With GGA-PBEsol, we obtain for a single Co adatom on the Cu_0.75Ir_0.25 top layer of Cu(100) (remark: not checked against measurements; the adatom is partly embedded, or the surface buckles under it; probably depends on the cell's size; the added element's arrangement is assumed) an energy barrier for the exchange mechanism with a surface atom of 0.483 eV.

Calculations on an isolated Co adatom on one pseudomorphic Co layer grown on Ru(0001) with r²SCAN+rVV10 (remark: not checked against measurements; the search for paths was incomplete; it's partly embedded in the top layer; the program warned about an electronic state; the added element's arrangement is assumed) yield an energy barrier for the exchange mechanism with a surface atom of 0.667 eV.

Calculations on a Ta monomer on Mg(0001) with r²SCAN+rVV10 (remark: this method missed its lab check on barriers; a lower route may have been missed) yield an energy barrier for the exchange mechanism with a surface atom of 0.588 eV.